Computed values

## Pb3Sb4O9 (R3), temperature: 300
r²SCAN results
lattice thermal conductivity in its best direction at 300 K by the Boltzmann equation in r2SCAN: 0.64 W/(m K)
mean lattice thermal conductivity with one isotope of each element at 300 K by the Boltzmann equation in r2SCAN: 0.63 W/(m K)
share of the heat-carrying phonons' scattering that is by four-phonon collisions at 300 K by the Boltzmann equation in r2SCAN: 22.3 %
free path beyond which half of the heat is carried at 300 K by the Boltzmann equation in r2SCAN: 7.6 nm
lattice thermal conductivity along a at 300 K by the Boltzmann equation in r2SCAN: 0.64 W/(m K)
lattice thermal conductivity along b at 300 K by the Boltzmann equation in r2SCAN: 0.64 W/(m K)

## NbAgCs2Te4 (Fddd), temperature: 300
r2SCAN+rVV10 results
lattice thermal conductivity in its best direction at 300 K by the Boltzmann equation in r2SCAN: 0.78 W/(m K)
mean lattice thermal conductivity with one isotope of each element at 300 K by the Boltzmann equation in r2SCAN: 0.48 W/(m K)
share of the heat-carrying phonons' scattering that is by four-phonon collisions at 300 K by the Boltzmann equation in r2SCAN: 14.7 %
free path beyond which half of the heat is carried at 300 K by the Boltzmann equation in r2SCAN: 13.8 nm
lattice thermal conductivity along a at 300 K by the Boltzmann equation in r2SCAN: 0.78 W/(m K)
lattice thermal conductivity along b at 300 K by the Boltzmann equation in r2SCAN: 0.40 W/(m K)

## AlZnAsSe (Pmm2), temperature: 300
r2SCAN+rVV10 results
lattice thermal conductivity in its best direction at 300 K by the Boltzmann equation in r2SCAN: 20.02 W/(m K)
mean lattice thermal conductivity with one isotope of each element at 300 K by the Boltzmann equation in r2SCAN: 17.25 W/(m K)
share of the heat-carrying phonons' scattering that is by four-phonon collisions at 300 K by the Boltzmann equation in r2SCAN: 11.9 %
free path beyond which half of the heat is carried at 300 K by the Boltzmann equation in r2SCAN: 173.5 nm
lattice thermal conductivity along a at 300 K by the Boltzmann equation in r2SCAN: 15.64 W/(m K)
lattice thermal conductivity along b at 300 K by the Boltzmann equation in r2SCAN: 20.02 W/(m K)

## pyrochlore lutetium stannate, temperature: 300, grain: 20
r²SCAN results
lattice thermal conductivity in its best direction at 300 K by the Boltzmann equation in r2SCAN: 2.30 W/(m K)
mean lattice thermal conductivity with one isotope of each element at 300 K by the Boltzmann equation in r2SCAN: 2.32 W/(m K)
share of the heat-carrying phonons' scattering that is by four-phonon collisions at 300 K by the Boltzmann equation in r2SCAN: 18.0 %
free path beyond which half of the heat is carried at 300 K by the Boltzmann equation in r2SCAN: 19.6 nm
lattice thermal conductivity along a at 300 K by the Boltzmann equation in r2SCAN: 2.30 W/(m K)
lattice thermal conductivity along b at 300 K by the Boltzmann equation in r2SCAN: 2.30 W/(m K)

## ScSbO4 (P2/c)
r²SCAN results
lattice thermal conductivity in its best direction at 300 K by the Boltzmann equation in r2SCAN: 18.06 W/(m K)
ratio of the lattice thermal conductivity to the linear expansion at 300 K in r2SCAN: 3.54 MW/m

## magnesium orthovanadate (Cmce)
r²SCAN results
lattice thermal conductivity in its best direction at 300 K by the Boltzmann equation in r2SCAN: 10.59 W/(m K)
rise in the lattice thermal conductivity in r2SCAN at 300 K with one isotope of each element: 0.5 %

## CuLiTe (F-43m), temperature: 300
r²SCAN results
lattice thermal conductivity in its best direction at 300 K by the Boltzmann equation in r2SCAN: 5.12 W/(m K)
mean lattice thermal conductivity with one isotope of each element at 300 K by the Boltzmann equation in r2SCAN: 5.22 W/(m K)
share of the heat-carrying phonons' scattering that is by four-phonon collisions in r2SCAN at 300 K: 18 %
free path beyond which half of the heat is carried at 300 K by the Boltzmann equation in r2SCAN: 17.3 nm
lattice thermal conductivity along a at 300 K by the Boltzmann equation in r2SCAN: 5.12 W/(m K)
lattice thermal conductivity along b at 300 K by the Boltzmann equation in r2SCAN: 5.12 W/(m K)

## Be4HgTe4 (R3m), temperature: 300
r²SCAN results
lattice thermal conductivity in its best direction at 300 K by the Boltzmann equation in r2SCAN: 17.10 W/(m K)
mean lattice thermal conductivity with one isotope of each element at 300 K by the Boltzmann equation in r2SCAN: 14.95 W/(m K)
share of the heat-carrying phonons' scattering that is by four-phonon collisions at 300 K by the Boltzmann equation in r2SCAN: 16.6 %
free path beyond which half of the heat is carried at 300 K by the Boltzmann equation in r2SCAN: 56.1 nm
lattice thermal conductivity along a at 300 K by the Boltzmann equation in r2SCAN: 17.10 W/(m K)
lattice thermal conductivity along b at 300 K by the Boltzmann equation in r2SCAN: 17.10 W/(m K)

## InZnNS (R3m), temperature: 300, grain: 20
r2SCAN+rVV10 results
lattice thermal conductivity in its best direction at 300 K by the Boltzmann equation in r2SCAN: 34.20 W/(m K)
mean lattice thermal conductivity with one isotope of each element at 300 K by the Boltzmann equation in r2SCAN: 30.30 W/(m K)
share of the heat-carrying phonons' scattering that is by four-phonon collisions at 300 K by the Boltzmann equation in r2SCAN: 13.9 %
free path beyond which half of the heat is carried at 300 K by the Boltzmann equation in r2SCAN: 168.8 nm
lattice thermal conductivity along a at 300 K by the Boltzmann equation in r2SCAN: 34.20 W/(m K)
lattice thermal conductivity along b at 300 K by the Boltzmann equation in r2SCAN: 34.20 W/(m K)

## HgCd2S3 (I-4m2), temperature: 300
r2SCAN+rVV10 results
lattice thermal conductivity in its best direction at 300 K by the Boltzmann equation in r2SCAN: 1.48 W/(m K)
mean lattice thermal conductivity with one isotope of each element at 300 K by the Boltzmann equation in r2SCAN: 1.22 W/(m K)
share of the heat-carrying phonons' scattering that is by four-phonon collisions in r2SCAN with dispersion forces at 300 K: 39 %
free path beyond which half of the heat is carried at 300 K by the Boltzmann equation in r2SCAN: 6.9 nm
lattice thermal conductivity along a at 300 K by the Boltzmann equation in r2SCAN: 1.48 W/(m K)
lattice thermal conductivity along b at 300 K by the Boltzmann equation in r2SCAN: 1.48 W/(m K)

## Pt4BeS5 (P42/m)
r²SCAN results
lattice thermal conductivity in its best direction at 300 K by the Boltzmann equation in r2SCAN: 22.26 W/(m K)

## A-lanthanum sesquioxide, temperature: 300
r²SCAN results
lattice thermal conductivity in its best direction at 300 K by the Boltzmann equation in r2SCAN: 4.10 W/(m K)
mean lattice thermal conductivity with one isotope of each element at 300 K by the Boltzmann equation in r2SCAN: 4.06 W/(m K)
share of the heat-carrying phonons' scattering that is by four-phonon collisions at 300 K by the Boltzmann equation in r2SCAN: 16.0 %
free path beyond which half of the heat is carried at 300 K by the Boltzmann equation in r2SCAN: 11.7 nm
lattice thermal conductivity along a at 300 K by the Boltzmann equation in r2SCAN: 4.10 W/(m K)
lattice thermal conductivity along b at 300 K by the Boltzmann equation in r2SCAN: 4.10 W/(m K)